Simulation summary

compound; symmetry; case; functional; result
Ba2ZnO3; C2/c; C at an interstitial site (C_i); r2SCAN, against HSE06's band edges; "EC − ED 1.89 eV; acceptor ionisation energy (EA − EV) 3.02 eV; min(ET − EV, EC − ET) for the deepest defect level 1.89 eV"
Al2Se2S; Imm2; -; hybrid DFT (HSE06); "theoretical direct band gap 3.26 eV; theoretical band gap with SOC 3.26 eV"